Calculated properties

CaBeC2O6 (space group Pc, no. 7), (102) facet; r²SCAN (remark: may be polar); E_surf 0.79 J/m2
rhodium molybdenum telluride (RhMo2Te4) (space group P1, no. 1); r2SCAN+rVV10; density 7.61 g/cm³; ΔE vs. competing phases 33 meV per atom; cohesion energy 4.30 eV atom⁻¹; DOS at the Fermi level 0.23 per eV per atom